Calculated properties

| crystal | space group | functional | calculated bandgap [eV] | experiment |
|---|---|---|---|---|
| Zr8BC7 | Fm-3m | r2SCAN | 0.00 | - |
| Zn2TeS | No. 8 | HSE06 | 2.15 | ZnS0.5Te0.5 (alloy): band gap 2.36 eV |